DFT results

Compound, Space group, System, Method, Remark, Result
5-layer stack of BN in Ab Ca Ac Ba Ab stacking, -, "anion positions in capital letters, lowest atomic plane first", rev-vdW-DF2, not checked against measurements, van der Waals gap between the facing atomic planes of layers 1 and 2 from the bottom 3.269 Å; van der Waals gap between the facing atomic planes of layers 2 and 3 from the bottom 3.275 Å; van der Waals gap between the facing atomic planes of layers 3 and 4 from the bottom 3.259 Å; van der Waals gap between the facing atomic planes of layers 4 and 5 from the bottom 3.285 Å
"one Al atom on suspended single-layer 1T-HfS2 with a closest-spaced pair of V_S, one per face", -, at its adsorption site, r²SCAN+rVV10, the spin state depends on the k-mesh, "Hirshfeld atomic spin moment, Al 0.14 μ_B; net spin magnetization 3 μ_B"
wurtzite AlN with 16.7% Mg and 8.33% V on the cation sublattice, -, "no applied stress, one SQS realization with cell contents Al36Mg8V4N48", r²SCAN+rVV10, -, N effective coordination number 3.8; mean bond length around N 1.898 Å
"hydroxylated α-Al2O3(0001), with 15.3 bridging OH per nm², after replacing 15.3 OH per nm² by Cl", -, "reaction OH(surface) + HCl(g) → Cl(surface) + H2O(g), 1.37 nm² cell", HSE06//r²SCAN+rVV10, "not checked against measurements; a rebuilt layer, which a real surface needn't reach", average reaction energy from zero to this coverage 0.49 eV; mean energy change of the reaction on going from 10.2 nm⁻² to this coverage 0.87 eV
MoH2(EtCp) adsorbed on Mo(110), -, -, rev-vdW-DF2, -, "shortest bond from adsorbate Mo to surface Mo 2.49 Å; d_min(H–Mo), adsorbate H to surface Mo 1.97 Å; maximum C-C bond length within the adsorbate 1.53 Å; longest Mo–C bond in the adsorbed species 2.42 Å; length of the Mo–H bond in the adsorbed state 1.90 Å"
indium gallium zinc oxide InGaZnO4, "P2/m, no. 10", "H_i-Li_Zn complex, Ga and Zn ordered in rows, charge +1, spin 1/2, about C1 symmetry, nucleus: Ga with 5 O at 1.85 to 2.10 Å, 1.98 Å from the atom with the most spin", r²SCAN on HSE06 geometries, -, ⁶⁹Ga quadrupolar coupling constant C_Q 18.7 MHz; N↑ − N↓ in the atom's Voronoi cell -0.008 electrons
Ru, "Fm-3m, no. 225", substitutional Li solute on the Ru site at a coherent (111) twin boundary, DFT (r2SCAN), this method missed its lab check; the reference site may not be converged, Δγ per 1% of sites (dilute random solution estimate) -3.9 mJ/m²
indium aluminum arsenide In3AlAs4, "P-43m, no. 215", "point defect Mg_In, ordered alloy", HSE06 + a hydrogenic model with r²SCAN's band mass, "spin-orbit coupling matters here, and is left out; not checked against measurements", (0/−) charge transition level above the VBM 0.04 eV; (0/−) charge transition level below the CBM 0.99 eV
an isolated pair of neutral F and Rh atoms, -, "lowest electronic state found, head-on collision, by centre-of-mass energy", scalar-relativistic CCSD(T), not checked against measurements, r_min(E = 1000 eV) 0.4648 Å; r_min(E = 3000 eV) 0.3035 Å
gas-phase electron-impact dissociative ionization CoH(CO)3 + e⁻ → CO⁺ + CoH(CO)2 + 2e⁻, -, -, B2GP-PLYP-D3(BJ)//ωB97X-D3(BJ), not checked against measurements; the double hybrid and the other functionals disagree, reaction threshold energy from thermochemistry at 0 K 16.57 eV
an isolated pair of neutral He and Au atoms, -, "lowest electronic state found, relative to the separate atoms", scalar-relativistic LDA, not checked against measurements, V(r = 0.35 Å) 716.3 eV; V(r = 0.4 Å) 504.8 eV; V(r = 0.45 Å) 362.2 eV; V(r = 0.5 Å) 264.1 eV; V(r = 0.6 Å) 146.6 eV; V(r = 0.7 Å) 85.13 eV
gaseous AlMe3(AsH3)⁻, -, "doublet, in loosely held pieces, anion of: (arsine)trimethylaluminium", ωB97X-D3(BJ), -, shortest Al–C distance 2.014 Å; R_Al–As 3.405 Å
amorphous InGaZnO_x (In/Ga/Zn molar ratio 1/3/6), -, "O atom (of a hydroxyl; neighbours Zn at 2.02 Å (which has 4 O), In at 2.20 Å (6 O), In at 2.26 Å (6 O); H at 1.002 Å; 1.0 Å from the defect) at interstitial H (charge -1; as a hydroxyl; nearest metals Zn at 2.4 Å, Zn at 2.7 Å, In at 2.7 Å, In at 2.7 Å and In at 2.8 Å)", r²SCAN ΔSCF, "a learned potential made the glass; metals trap two of the electrons, and in HSE06 such forms are almost never as stable as charge +1; includes a lasting rearrangement of the glass; without the cell's charged background, about 0.2 eV higher per unit of positive charge", ΔE_B(O 1s) with respect to the pristine-film O average 0.62 eV
oxygen vacancy (V_O) in amorphous gallium zinc oxide with Ga:Zn = 1:2, -, -, hybrid DFT (HSE06), a learned potential made the glass; not checked against measurements, "standard deviation among sites of the lowest single-hop migration barrier of the vacancy, charge state +2 0.32 eV"
reaction Rh(acac)2* → Rh(CH3C(O)CHC(CH2)O)(acac)* + H* on Si-terminated MnP-type RhSi(011) (axes b < a < c), -, acac: acetylacetonate, harmonic transition-state theory on optB88-vdW//rev-vdW-DF2, the same calculation in rev-vdW-DF2 missed its lab check on barriers, "log10 of the rate constant of the forward reaction in s⁻¹ at 200 °C 4.4; log10 of the rate constant of the forward reaction in s⁻¹ at 300 °C 5.7; log10 of the rate constant of the forward reaction in s⁻¹ at 400 °C 6.6; log10 of the reverse rate coefficient in s⁻¹ per surface site at 300 °C, for unit coverages of the reacting species 8.6"
a-InGaO (In:Ga = 1:1), -, "Ga atom (bonded to 4 O; 4.00 Å from the defect) at an O vacancy holding one H (charge -1; as H on metal; the missing O was bonded to 1 In and 2 Ga; nearest metals Ga at 1.9 Å, Ga at 2.0 Å, In at 2.2 Å, In at 3.1 Å and Ga at 3.2 Å)", LAK on r²SCAN geometries, "such values missed their lab check; a learned potential made the glass; it may ionize in a larger cell; metals trap two of the electrons, and in HSE06 such forms are almost never as stable as charge +1", nuclear quadrupole coupling constant C_Q of ⁷¹Ga 28.7 MHz
amorphous In-Ga-Zn oxide (In:Ga:Zn = 5:1:3), -, "In atom (bonded to 5 O and 1 H; to 5 O without the defect; 2.31 Å from the defect) at an O vacancy holding one H (charge +1; as H on metal; the missing O was bonded to 3 In and 1 Zn; nearest metals Zn at 1.6 Å, In at 2.1 Å, In at 2.6 Å, Zn at 3.0 Å and In at 3.0 Å)", DFT (r2SCAN), "not checked against measurements; a learned potential made the glass; without the cell's charged background, about 0.2 eV higher per unit of positive charge; with the core hole its sign may differ", initial-state indium 1s core-electron binding energy minus its mean value in the film without defects -0.02 eV; initial-state In 1s core-level shift (CLS) from the same atom's binding energy in the pristine structure 0.01 eV
"Si(100)-(2×1), with one Cl on each dimer atom", -, "etch step (*Si)2(*SiCl)SnCl + Cl2(g) → (*Si)(*SiCl)SnCl2 + *SiCl (Cl2 breaking the Sn-Si back bond; Sn in place of the reacting Si atom), 1.18 nm² cell", r²SCAN+rVV10, -, "change in zero-point energy from the adsorbed reactant to the transition state -0.01 eV; zero-point vibrational energy (ZPVE) contribution to the transition state energy relative to isolated reactants 0.00 eV; vibrational zero-point correction to ΔE_ads of the unreacted molecule 0.01 eV; zero-point term in the energy of reaction, referenced to the separated reactants 0.03 eV"
gas-phase dissociation GaEt → Ga + C2H5, -, -, r²SCAN-D4//ωB97X-D3(BJ), not checked against measurements, BDE at 0 K 2.21 eV
Al, Fm-3m, "interstitial H at the 1/2⟨110⟩ 60° dislocation, Burgers vector 1/2⟨110⟩, line along ⟨110⟩, glide plane (111), one defect per 8.5 Å of line", DFT (PBEsol), the same calculation in r2SCAN missed its lab check, binding energy to the dislocation (positive = attractive) 0.18 eV
intermetallic CuBe2, "Fd-3m, no. 227", -, r²SCAN + Boltzmann transport, this method missed its lab check, "electron mean free path at 295 K, ρλ/ρ_ph 28.3 nm; current-weighted electron MFP at 295 K 30.8 nm"
"Ir(111), with a quarter layer of O in fcc hollows (2×2)", -, "C atom (bonded to 3 C and Ir) of intact adsorbed (1,3-cyclohexadiene)(methylcyclopentadienyl)iridium, coverage 0.98 per nm²", r²SCAN on r²SCAN+rVV10 geometries, -, initial-state Bader charge of C (no core hole) -0.03 e; Bader charge of C with the core hole (hole charge included) -1.20 e; adsorbate's uptake of Bader electrons in response to core ionisation (overstates the charge transfer) 0.62
SiO2 on Si(001), -, "Si atom (bonded to 1 F at 1.59 Å, 1 O at 1.62 Å and 2 Si at 2.32 to 2.33 Å; bonded to the added F; 1.3 Å into the Si from the interface) at a Si dangling bond (backed by two Si and one O) with added F (charge 0; 0.7 Å into the Si from the interface) in a stack", hybrid DFT (HSE06), one small model of the interface, ground-state intrinsic atomic orbital (IAO) charge on the silicon atom 1.15 e
a parallel bilayer of InSe sliding from AbbA BccB to AbbA CaaC stacking, -, "under a vertical pressure of 4 GPa, sites lettered from the bottom, anions in capitals", rev-vdW-DF2, not checked against measurements; sensitive to the choice of valence shells, energy barrier for interlayer sliding 67.46 meV per unit cell; sliding energy barrier per unit area 4.785 meV/Å²; theoretical shear strength for interlayer slip 1030 MPa